Simulation summary

Compound & Symmetry & System & Theory & Remark & Result \\
\hline
Hf₃S₄Se₂ & P31m, no. 157 & two-dimensional (2D) nanosheet, layer number N = 1 & HSE06+BSE & - & binding energy of the lowest direct exciton 0.696 eV; energy of the lowest bright exciton 1.766 eV \\
Zn₃P₂O₈ & P1̄, no. 2 & - & HSE06+BSE & - & binding energy of the lowest direct exciton 0.761 eV; reflectance at 589 nm 7.536 %; refractive index at 589 nm 1.757 \\
YSeO₃F & P2₁/m, no. 11 & - & HSE06+BSE & - & binding energy of the lowest direct exciton 1.592 eV; energy of the lowest bright exciton 4.091 eV; refractive index at 589 nm with excitons 1.837 \\
CdSrH₄F₈ & F222, no. 22 & - & HSE06+BSE & - & binding energy of the lowest direct exciton 1.778 eV; energy of the lowest bright exciton 6.329 eV; onset of strong absorption (10 per μm) 6.384 eV; reflectance at 589 nm 3.807 %; refractive index at 589 nm 1.485 \\
ZrICl & C2/m, no. 12 & two-dimensional (2D) nanosheet, layer number N = 1 & HSE06+BSE & - & binding energy of the lowest direct exciton 0.613 eV; energy of the lowest bright exciton 0.777 eV \\
Sn₂TeS₆ & P3̄1m, no. 162 & two-dimensional (2D) nanosheet, layer number N = 1 & HSE06+BSE & - & binding energy of the lowest direct exciton 0.805 eV; energy of the lowest bright exciton 1.718 eV \\
AgHS & Aem2, no. 39 & two-dimensional (2D) nanosheet, layer number N = 1 & G0W0+BSE & - & binding energy of the lowest direct exciton 0.978 eV; energy of the lowest bright exciton 3.146 eV \\
Sn₂Ge₂S₃Se₅ & Pm, no. 6 & two-dimensional (2D) nanosheet, layer number N = 1 & HSE06+BSE & - & binding energy of the lowest direct exciton 0.566 eV \\
Cs₂O₈IBr & I4̄m2, no. 119 & - & HSE06+BSE & - & binding energy of the lowest direct exciton 3.243 eV; energy of the lowest bright exciton 2.984 eV \\
SrSnS2 & P21/m & (010) surface, 4.1 Å film & HSE06+BSE & - & binding energy of the lowest direct exciton 1.118 eV; energy of the lowest bright exciton 1.989 eV \\
SbP & R3m, no. 160 & two-dimensional (2D) nanosheet, layer number N = 1 & HSE06+BSE & - & binding energy of the lowest direct exciton 0.648 eV; energy of the lowest bright exciton 2.051 eV \\
TiLi₂TeO₆ & R3, no. 146 & - & HSE06+BSE & - & binding energy of the lowest direct exciton 0.981 eV; energy of the lowest bright exciton 3.827 eV; refractive index at 589 nm with excitons 2.126 \\
Ta₂AlLaO₈ & P2, no. 3 & - & HSE06+BSE & doubtful & binding energy of the lowest direct exciton 0.862 eV; energy of the lowest bright exciton 4.627 eV; refractive index at 589 nm with excitons 2.200 \\
AlSCl & P3m1, no. 156 & - & HSE06+BSE & - & binding energy of the lowest direct exciton 0.710 eV; refractive index at 589 nm with excitons 2.082 \\
BaMg2N2O8 & P-3 & - & HSE06+BSE & - & binding energy of the lowest direct exciton 1.052 eV; refractive index at 589 nm with excitons 1.695 \\
NiPt₃O₈ & R3̄m, no. 166 & two-dimensional (2D) nanosheet, layer number N = 1 & HSE06+BSE & - & binding energy of the lowest direct exciton 1.122 eV; energy of the lowest bright exciton 1.370 eV \\
CaCs₂Cl₄ & I4/mmm, no. 139 & - & HSE06+BSE & - & binding energy of the lowest direct exciton 1.055 eV; energy of the lowest bright exciton 5.418 eV; refractive index at 589 nm with excitons 1.751 \\
AsP & P2/m, no. 10 & two-dimensional (2D) nanosheet, layer number N = 1 & HSE06+BSE & - & binding energy of the lowest direct exciton 0.689 eV; energy of the lowest bright exciton 1.981 eV \\
Pb₂GeBr₆ & P3̄1m, no. 162 & two-dimensional (2D) nanosheet, layer number N = 1 & HSE06+BSE & - & binding energy of the lowest direct exciton 1.042 eV; energy of the lowest bright exciton 2.965 eV \\
Mg₂BrI₃ & Pm, no. 6 & two-dimensional (2D) nanosheet, layer number N = 1 & HSE06+BSE & - & binding energy of the lowest direct exciton 1.157 eV; energy of the lowest bright exciton 3.478 eV \\
Mg₂SrF₆ & P3̄1m, no. 162 & - & HSE06+BSE & - & binding energy of the lowest direct exciton 1.728 eV; energy of the lowest bright exciton 7.690 eV; refractive index at 589 nm with excitons 1.452 \\
KCsAs₂F₈ & C2, no. 5 & - & HSE06+BSE & - & binding energy of the lowest direct exciton 2.188 eV; energy of the lowest bright exciton 4.127 eV; onset of strong absorption (10 per μm) 4.003 eV; reflectance at 589 nm 5.728 %; refractive index at 589 nm 1.629 \\
BiTaY₂O₈ & I4̄m2, no. 119 & - & HSE06+BSE & - & binding energy of the lowest direct exciton 1.291 eV; energy of the lowest bright exciton 2.526 eV \\
Zr₂HfS₆ & R3̄, no. 148 & two-dimensional (2D) nanosheet, layer number N = 1 & HSE06+BSE & - & binding energy of the lowest direct exciton 0.759 eV; energy of the lowest bright exciton 1.983 eV \\